DFT results

formula & symmetry & system & theory & remark & result \\
\hline
MnN & I4/m, No. 87 & (110) surface, 5.3 Å thick layer & r²SCAN & - & mean distance to the nearest neighbour 1.785 Å; distance between the film's outermost nuclei 3.670 Å; shortest distance between two atoms 1.759 Å \\
Ga$_{5}$P$_{4}$Sb & I-4, No. 82 & (100) surface, 8.8 Å thick layer & HSE12s+SOC & - & electron affinity 3.5 eV \\
Hf9Zr3N5F & P1 & far pair & PBEsol & - & density of states within about 0.4 eV of the Fermi level 0.615 states/eV per atom \\
Cr3Pd7 & C2/m & (110) surface, 14.9 Å film & PBEsol & not the ground state & surface energy 2.1 J/m² \\
MoO$_{2}$Cl$_{2}$ & Cc, No. 9 & neutral native Mo interstitial ($\mathrm{Mo_{i}}$), 30-atom simulation cell & HSE06 & doubtful & calculated widest gap near the Fermi level 1.091 eV \\
InAlSe$_{2}$ & P-1, No. 2 & - & WC & - & calculated band gap 0.5 eV \\
NbW$_{2}$S$_{3}$Te$_{3}$ & Cm, No. 8 & isolated sheet, layer count 3 & r2SCAN+rVV10 & - & cleavage energy 0.4 J/m² \\
Sc$_{3}$AgAl$_{3}$Ge$_{2}$ & P31m, No. 157 & neutral Sc on the Al site ($\mathrm{Sc_{Al}}$), 27-atom simulation cell, with respect to the elemental phases & r2SCAN+SOC & - & formation energy 0.3 eV \\
ScHf$_{2}$Si$_{2}$ & P4/mbm, No. 127 & (100) surface, 14.0 Å thick layer & HSE03+SOC & doubtful: it includes the strain energy of another functional's geometry & surface energy 2.2 J/m² \\
In2Al6P5As3 & P3m1 & neutral As-on-Al antisite (site 4 of 6), 64-atom cell & MS1 & - & calculated widest gap near the Fermi level 0.344 eV; calculated gap between filled and empty levels 0.344 eV \\
La$_{2}$AuGe & P4/mmm, No. 123 & - & MACE-MPA-0 (machine-learned potential) & - & lowest optical phonon at the zone centre (negative if imaginary) 49.20 cm⁻¹ \\
TlGeSbBr$_{6}$ & P312, No. 149 & (11-20) surface, 3.6 Å thick layer & PBEsol & - & ionization energy 6.3 eV \\
AlTiTaO$_{6}$ & P4$_{2}$nm, No. 102 & (100) surface, 4.6 Å thick layer & PBEsol & - & ionization energy 8.0 eV \\
MgVO$_{3}$ & Cmcm, No. 63 & Al at the Mg position ($\mathrm{Al_{Mg}}$), 1 of 6 replaced & HSE06 & doubtful: it includes the strain energy of another functional's geometry & substitution energy 0.4 eV \\
TiIrP & Pnma, No. 62 & neutral Ti on the Ir site ($\mathrm{Ti_{Ir}}$), 24-atom simulation cell, with respect to the elemental phases & HSE06 & doubtful: it includes the strain energy of another functional's geometry & formation energy 0.7 eV \\
Sr$_{2}$V$_{2}$O$_{7}$ & C2/m, No. 12 & (110) surface, 17.6 Å thick layer & LDA+U & - & ionization energy 6.2 eV \\